Simulation summary

[r2SCAN+rVV10//rev-vdW-DF2] reaction Hf(N(CH3)2)3(Cp)* + H* → Hf(N(CH3)2)2(Cp)* + HN(CH3)2* on Hf/N-terminated HfN(100) (remark: this method puts whole depositions too far uphill): reaction energy with each species adsorbed separately = -0.29 eV
[RPBE//rev-vdW-DF2] the reaction HCl* → Cl* + H* on Ru/Si-terminated CsCl-type RuSi(110) precovered with 3.1 Cl per nm², 0.97 nm² cell (remark: not checked against measurements; an adsorbed state may be short-lived): reaction energy with each species adsorbed separately = -0.87 eV
[rev-vdW-DF2] dissociation of adsorbed cyclo[CCH2CHCHCCHCHCH] into cyclo[CCHCHCHCCHCHCH]* and H* on Rh(100) (remark: not checked against measurements): reaction energy with each species adsorbed separately = -0.14 eV
[optB88-vdW//rev-vdW-DF2] reaction TaCp(NH)* → TaCpN* + H* on N-terminated ε-TaN(10-11) (remark: this method puts whole depositions too far uphill): reaction energy with each species adsorbed separately = -0.73 eV
[r2SCAN+rVV10//rev-vdW-DF2] reaction Si2H6* → 2 SiH3* on Co/Si-terminated CoSi(100) precovered with 1.9 (EtCp) per nm², in-plane cell area 1.56 nm² (remark: not checked against measurements; it may split as it lands; the slab's lower magnetic state isn't used): reaction energy with each species adsorbed separately = -0.52 eV
[r2SCAN+rVV10] pristine tetragonal SrTiO3(001) with TiO2 termination, etch step *TiCl + HCl(g) → *TiCl-Cl + H (on 1 O) (HCl splitting its H-Cl bond; once the site has reacted with 1 HCl), surface area of 1.21 nm² per cell (remark: not checked against measurements; other bonds change too; the product isn't quite the equation's): ΔE_rxn (separated reactants → product) = -1.68 eV
[rev-vdW-DF2] reaction H2* → 2 H* on Al-terminated γ-TiAl(110) precovered with 8.8 H per nm², in-plane cell area 1.37 nm² (remark: not checked against measurements): reaction energy with each species adsorbed separately = -0.34 eV
[rev-vdW-DF2] AlClI2* → AlI2* + Cl* on Al/Cu-terminated η2-CuAl(001) (axes b < c < a) (remark: this method puts whole depositions too far uphill): reaction energy with each species adsorbed separately = 0.06 eV